DFT results

## breakup of the free negative ion ReCl₂⁻ into ReCl and Cl⁻ fragments
ωB97M-V//ωB97X-D3(BJ) results
remark: not checked against measurements; a ground state's spin is unsure
dissociation energy at 0 K: 3.10 eV

## gas-phase dissociation AlH2(OMe)⁻ → AlH2 + OCH3⁻
ωB97M-V//ωB97X-D3(BJ) results
remark: not checked against measurements
dissociation energy at 0 K: 3.50 eV

## Ga(OH)⁺ formation from gaseous GaCl(OH)⁺ by neutral loss of Cl
ωB97M-V//ωB97X-D3(BJ) results
remark: not checked against measurements
dissociation energy at 0 K: 3.75 eV

## gas-phase dissociation Si(O)MeF⁻ → SiMeF⁻ + O
ωB97M-V//ωB97X-D3(BJ) results
remark: not checked against measurements
dissociation energy at 0 K: 6.55 eV

## gas-phase dissociation HfCp(NH2)2⁺ → HfCp(NH2) + NH2⁺
ωB97M-V//ωB97X-D3(BJ) results
remark: not checked against measurements; spin-contaminated
dissociation energy at 0 K: 9.98 eV

## the gas-phase dissociation MoO2Cl2⁻ → MoO2Cl⁻ + Cl
ωB97M-V//ωB97X-D3(BJ) results
remark: not checked against measurements; a ground state's spin is unsure
dissociation energy at 0 K: 4.32 eV

## gas-phase dissociation HfCl4(PMe3)⁻ → HfCl3(PMe3)⁻ + Cl
ωB97M-V//ωB97X-D3(BJ) results
remark: not checked against measurements; a ground state's spin is unsure
dissociation energy at 0 K: 5.28 eV

## dissociation of Rh(PF₃)₄⁺ into Rh(PF₃)₃ and PF₃⁺ in the gas phase
ωB97M-V//ωB97X-D3(BJ) results
remark: not checked against measurements
dissociation energy at 0 K: 5.79 eV

## gas-phase dissociation MoCl4(NCMe)2⁻ → MoCl3(NCMe)2⁻ (as loosely held pieces) + Cl, NCMe: acetonitrile
ωB97M-V//ωB97X-D3(BJ) results
remark: not checked against measurements
dissociation energy at 0 K: 3.68 eV

## gas-phase dissociation Ge(OEt)2⁻ → Ge(OEt)⁻ + OEt
ωB97M-V//ωB97X-D3(BJ) results
remark: not checked against measurements; a structure keeps a stray imaginary mode
dissociation energy at 0 K: 3.51 eV

## gas-phase dissociation SiH3(vinyl)⁺ → SiH3⁺ + C2H3
ωB97M-V//ωB97X-D3(BJ) results
remark: not checked against measurements
dissociation energy at 0 K: 2.39 eV

## the gas-phase dissociation SFBr⁻ → SF + Br⁻
ωB97M-V//ωB97X-D3(BJ) results
remark: not checked against measurements
dissociation energy at 0 K: 0.89 eV

## gas-phase dissociation MoO2Cl2(py)⁺ (rearranged) → MoOCl2(py)⁺ + O, py: pyridine
ωB97M-V//ωB97X-D3(BJ) results
remark: not checked against measurements
dissociation energy at 0 K: 3.19 eV

## gas-phase dissociation Rh(Me-amd)(CO)⁺ → Rh(CO) + Me-amd⁺ (rearranged), Me-amd: N,N'-dimethylacetamidinato
ωB97M-V//ωB97X-D3(BJ) results
remark: not checked against measurements
dissociation energy at 0 K: 4.37 eV

## breakup of the free negative ion SnH₃(NiPr₂)⁻ into SnH₂(NiPr₂) and H⁻ fragments
ωB97M-V//ωB97X-D3(BJ) results
remark: not checked against measurements; the ion is at best metastable
dissociation energy at 0 K: 1.96 eV

## the gas-phase dissociation GeO⁻ → Ge⁻ + O
ωB97M-V//ωB97X-D3(BJ) results
remark: not checked against measurements
dissociation energy at 0 K: 5.68 eV

## gas-phase dissociation SnMeBr3⁺ → SnMeBr2 + Br⁺
ωB97M-V//ωB97X-D3(BJ) results
remark: not checked against measurements
dissociation energy at 0 K: 5.00 eV

## anion fragmentation (SbCl₂(SH)⁻ → SbCl₂ + SH⁻, gas phase)
ωB97M-V//ωB97X-D3(BJ) results
remark: not checked against measurements
dissociation energy at 0 K: 2.19 eV

## breakup of the free negative ion SbCl₂I⁻ into SbClI and Cl⁻ fragments
ωB97M-V//ωB97X-D3(BJ) results
remark: not checked against measurements
dissociation energy at 0 K: 1.73 eV

## gas-phase dissociation Ni(MeCp)(allyl)⁻ → Ni(allyl)⁻ + MeCp
ωB97M-V//ωB97X-D3(BJ) results
remark: not checked against measurements
dissociation energy at 0 K: 3.57 eV

## gas-phase dissociation Zr(NMe2)(OH)⁺ → Zr(OH) + NMe2⁺
ωB97M-V//ωB97X-D3(BJ) results
remark: not checked against measurements; a ground state's spin is unsure; the ion is taken intact, though it has a lower isomer
dissociation energy at 0 K: 6.84 eV

## gas-phase dissociation NEt3⁺ → NEt2⁺ (rearranged) + C2H5, parent molecule: triethylamine
ωB97M-V//ωB97X-D3(BJ) results
remark: not checked against measurements
dissociation energy at 0 K: 0.88 eV

## TeOF₂⁺ formation from gaseous TeOF₃⁺ by neutral loss of F
ωB97M-V//ωB97X-D3(BJ) results
remark: not checked against measurements; a ground state's spin is unsure
dissociation energy at 0 K: 1.95 eV

## dissociation of GeH₂(OH₂)⁺ into GeH₂ and H₂O⁺ in the gas phase
ωB97M-V//ωB97X-D3(BJ) results
remark: not checked against measurements
dissociation energy at 0 K: 5.24 eV